DFT results

[DFT (r2SCAN)] AgHfGe2O7 (C2): energy above hull = 65 meV/atom, cohesive energy = 5.35 eV/atom, density = 6.22 g/cm³, formation energy with spin-orbit coupling = -2.001 eV/atom
[DFT (r2SCAN)] Ba2Sr3Ca2 (C2/m): elastic constant (C11) = 17.8 GPa, elastic constant (C12) = 9.5 GPa, elastic constant (C13) = 6.3 GPa, elastic constant (C22) = 18.1 GPa, elastic constant (C23) = 9.8 GPa, elastic constant (C33) = 20.7 GPa
[r2SCAN+rVV10] RbSnBrCl2 (P2_1/m): field gradient Vzz (Rb) = -0.99 ×10²¹ V/m², field gradient's asymmetry (Rb) = 0.30, quadrupole coupling size (Rb) = 3.21 MHz, highest NQR line (Rb) = 1.63 MHz, field gradient Vzz (Sn) = -17.0 ×10²¹ V/m², field gradient's asymmetry (Sn) = 0.20
[r2SCAN+rVV10] C22H32CdN12O10 (P-1): nearest neighbours (O–H) = 0.98 Å, nearest neighbours (C–H) = 1.08 Å, nearest neighbours (C–O) = 1.23 Å, nearest neighbours (N–N) = 1.31 Å, nearest neighbours (C–N) = 1.33 Å, nearest neighbours (C–C) = 1.38 Å
[r2SCAN+rVV10] C4H9NO (P2_1/c): elastic constant (C46) = 3.9 GPa
[DFT (r2SCAN)] Sr2LuOsO6 (P21/c): field gradient Vzz (Sr) = -4.12 ×10²¹ V/m², field gradient's asymmetry (Sr) = 0.68, quadrupole coupling size (Sr) = 30.4 MHz, highest NQR line (Sr) = 4.87 MHz, field gradient Vzz (Lu) = 1.81 ×10²¹ V/m², field gradient's asymmetry (Lu) = 0.51
[r2SCAN+U] Bi2FeTiO6 (Pm): electron density of states mass = 0.40 m_e, effective density of conduction states at 300 K = 6.5e+18 per cm³, distance to the next conduction band of its spin = 0.98 eV, hole mass = 21 m_e, hole density of states mass = 17 m_e, effective density of valence states at 300 K = 1.8e+21 per cm³
[DFT (r2SCAN)] Ca5Mg2 (R-3m): states at the Fermi level per eV per atom of its element (Ca 3d) = 0.79